Computed values

G0W0@ωB97X-D3(BJ)//ωB97X-D3(BJ) predicts that gaseous Al(O)Me (name: methyloxoaluminium) has an IE of occupied level 1, numbered from the top with degenerate levels merged of 9.7 eV.
HISS predicts that O interstitial near the amorphous Al₂O₃/amorphous InGaZnO₄ interface (0.5 Å into the amorphous InGaZnO4 from interface 2, bonded to 1 O + 1 Zn at charge +2, bonded to 1 Al + 2 In + 1 Zn at charge -2, Fermi level at the VBM of amorphous InGaZnO4, against O2 molecules) (remark: one site in one model; not converged with the cell's size; its depth differs with its charge; not checked against measurements) has a formation energy, charge state -1 of 3.46 eV.
optB88-vdW//rev-vdW-DF2 gives the reaction MoOCl4* + B* → MoOCl3* + BCl* on Mo(321) precovered with 16.2 B per nm² (1.11 nm² cell) (remark: the same calculation in rev-vdW-DF2 missed its lab check on clean surfaces' barriers; it may split as it lands; the surface itself rearranges; the search may have missed a lower arrangement of the layer) an activation energy relative to the separately adsorbed reactants of 1.39 eV.
DFT (r2SCAN) gives Pd at an Mo site in a-MoN (averaged over sites) (remark: not checked against measurements; a learned potential made the glass) a substitutional formation energy referenced to bulk Pd and bulk Mo of 1.89 eV.
RPBE on rescaled r2SCAN geometries gives a freestanding 0.21 nm (100) film of Mo₂N (I4₁/amd) (1 monolayer) (remark: this method missed its lab check on elements' work functions) a work function Φ of 4.60 eV.
r2SCAN+rVV10 predicts that initially bare NbN(100), after replacing 2.6 N per nm² by 3 Cl each (0.78 nm² cell) has a ⟨q_Bader⟩, added Cl, CN_Nb = 1 of -0.53 e and an average Cl–Nb bond length of added Cl bonded to 1 Nb of 2.323 angstrom.
RPBE on rescaled r2SCAN geometries gives the F interstitial in ZrC (Fm3̄m) (lowest-energy site, F referenced to gas-phase F₂) (remark: not checked against measurements) an E_sol (no ZPE) of -0.38 eV and a dissolution energy with r2SCAN zero-point correction of -0.36 eV.
hybrid DFT (HSE06) gives S on Si's site next to Sn on Si's site in diamond cubic Si (Fd-3m) (in its lowest form at each charge) an E_f(strained) − E_f(unstrained) for q = +2 at EF = E_VBM, hydrostatic ΔV/V0 = -1.5% of 105 meV, an E_f(strained) − E_f(unstrained) for q = +2 at EF = E_VBM, hydrostatic ΔV/V0 = +1.5% of -104 meV, a ΔEf at -2% biaxial strain in the (001) plane, lowest-energy defect orientation, q = +2, EF = E_VBM of 353 meV, a ΔEf at +2% biaxial strain in the (001) plane, lowest-energy defect orientation, q = +2, EF = E_VBM of 148 meV, a formation energy at -1% strain under [110] uniaxial stress relative to the unstrained crystal, charge state +2, energetically most favourable orientation, Fermi level at the valence band maximum of 186 meV and a formation energy at +1% strain under [110] uniaxial stress relative to the unstrained crystal, charge state +2, energetically most favourable orientation, Fermi level at the valence band maximum of 35 meV.
r2SCAN-D4/SMD//B3LYP-D4 predicts that aq. Br₂ oxidation of InCl₂(H₂O)-NH₂ (In-N bond, InN cluster model) (reactants plus 3 explicit H2O, etchant conc. 1 M, multistep oxidative route) (remark: this method missed its lab check; includes the metal's uptake of water; the metal may hold too few waters) has a reactant-complex free energy at 25 °C, referenced to the free reactants of 1.2 kJ/mol, a free energy of the first intermediate with respect to the isolated reactants, bond intact and no new non-aqua group on the metal, 25 °C of -13.8 kJ/mol, a Gibbs energy of the second intermediate relative to the separated reactants, with the bond intact and no new group other than water on the metal after the oxidant has split, 25 °C of -18.5 kJ/mol, a G_rel of the 3rd TS (In-Br bond-forming step, T = 25 °C, zero at separated reactants) of 7.7 kJ/mol, a Gibbs energy of the third intermediate relative to the separated reactants (with the bond whole and a new group other than water on the metal after the oxidant has split, 25 °C) of -27.1 kJ/mol and a relative Gibbs energy of TS4 (In-N bond breaking, 25 °C, separated reactants set to zero) of 2.2 kJ/mol.
hybrid DFT (HSE06) gives substitutional N on the Si site near the Si(001) surface covered with Si₃N₄ (2.1 Å on the silicon side of interface no. 1) (remark: one site in one model; includes a wider rearrangement of the stack; this method missed its lab check) a trap energy ET − EV for the +1/0 transition, referenced to the Si valence band of 0.59 eV and a trap energy ET − EV for the 0/-1 transition, referenced to the Si valence band of 0.90 eV.
rev-vdW-DF2//r2SCAN+rVV10 gives the reaction O-H* + O-B(NMe2)2* → (O)2B(NMe2)* + HNMe2 (later ligand exchange; following O-H* + B(NMe2)3 → O-B(NMe2)2* + HNMe2; the grafted B is bonded to one O of the surface) on amorphous SiO₂ surface with 4.1 OH groups per square nanometer (A_cell = 1.45 nm²) (remark: not checked against measurements; one patch of a glass that a learned potential made) an energy of the separated products relative to the initial state of 0.28 eV, an energy of reaction to the separated products at the best site found of 0.23 eV, a surface reaction energy before desorption of the gaseous product of -0.25 eV and a desorption energy E_des of the gaseous product of 0.53 eV.
harmonic transition-state theory on r2SCAN+rVV10//rev-vdW-DF2 gives the reaction Pt(CH3)2(cod)* + O* → Pt(CH2)(CH3)(cod)* + OH* on Pt(111) (cod: 1,5-cyclooctadiene) (remark: the same calculation in rev-vdW-DF2 missed its lab check on barriers; an adsorbate's ring lies on the surface, and has nearly left its metal; a lower path, on which other bonds change too, may exist; a much lower path may exist) a common logarithm of the rate constant of the back reaction in s⁻¹ per site, at 300 °C and unit coverages of -2.9.
DFT (r2SCAN) predicts that substitutional Sb on the N site in AlN (total spin moment of 3 μB in the +3 charge state and 2 μB in the +2 charge state) (remark: the spin is unsure; such energies were too low in their lab check) has a photon energy of vertical emission on electron capture at charge +3, if radiative of 3.86 eV and a vertical photoionization energy for hole emission from charge state +3 of 1.04 eV.
PBEsol on rescaled r2SCAN geometries gives Ar bound to the Hf vacancy in HfN (Fm3̄m) (remark: not checked against measurements; the small cell strains the interstitial, raising its energy) a log10 of the vacancy-to-host-atom ratio at which half of the argon is trapped at 100 °C of -108.5, a log10 of the vacancy-to-host-atom ratio at which half of the argon is trapped at 400 °C of -60.0 and a log10 of the vacancy-to-host-atom ratio at which half of the argon is trapped at 800 °C of -37.5.
optB86b-vdW gives a bilayer of boron phosphide on WSSe (S-W-Se from the bottom) in AbA Bc stacking (sites lettered from the bottom, anions in capitals, strained to a common lattice) (remark: not checked against measurements) an electrostatic potential difference (vacuum above minus vacuum below) of 796.7 mV, a rigid-layer shear (C) mode frequency of 30.3 cm-1 and a LB mode frequency (rigid-layer approximation) of 56.6 cm-1.
LAK on r2SCAN geometries predicts that a Ga atom (bonded to 5 O; 2.96 Å from the defect) at an O vacancy holding two H (charge 0; as two H on metals; the missing O was bonded to 2 Ga and 1 Zn; nearest metals Ga at 1.6 Å, Ga at 2.1 Å, Zn at 2.1 Å, Ga at 3.2 Å and In at 3.5 Å) in amorphous indium gallium zinc oxide with an atomic ratio of In:Ga:Zn = 10:1:1 (remark: such values missed their lab check; a learned potential made the glass; includes a lasting rearrangement of the glass) has a ⁷¹Ga QCC (C_Q) of 25.1 MHz.